Computed values

HSE12s+SOC gives SrInAlGe2 (P3m1) a theoretical E_g of 0.00 eV. TASK predicts that NaLiIn2Se4 (I-4) has a theoretical E_g of 2.99 eV. SCAN+rVV10 gives YHBrI (P63mc) (P = 3 GPa) a theoretical E_g of 3.40 eV. PBEsol gives WMoPt2 (I4/mmm) a theoretical E_g of 0.00 eV. PBEsol+DMFT predicts that CrAsS4 (C2/m) has a theoretical E_g of 0.00 eV. N12-SX predicts that HP1-silicon disulfide has a theoretical E_g of 4.36 eV. optB86b-vdW gives Pt3CuAl2 (P4/mmm) (with the lattice vectors of Rh3CuAl2) a theoretical E_g of 0.00 eV. HSE06 predicts that In2Al5Sb7 (R3m) has a theoretical E_g of 1.21 eV. PBEsol gives Al6P5As (P-4m2) (with the lattice vectors of Ga6P5As) a theoretical E_g of 1.27 eV. HSE06 gives BaCa8As2P4 (P1) a theoretical E_g of 2.07 eV. PBEsol gives K2LaRuO6 (Fm-3m) a theoretical E_g of 0.00 eV. HSE12s gives TiTa4NbC6 (P3m1) a theoretical E_g of 0.00 eV.